| Compound | Symmetry | System | Functional | Result |
|---|---|---|---|---|
| SnPtO$_{4}$ | No. 10 | neutral vacant O site (Va$_\text{O}$) (next to 2 Pt and 1 Sn), 24-atom cell, from the pure elements | PBEsol | formation enthalpy 2.91 eV |
| (010)-oriented In$_{2}$AlAs$_{3}$ surface | No. 44 | 18.9 Å film | PBEsol | surface energy σ 0.56 J m⁻² |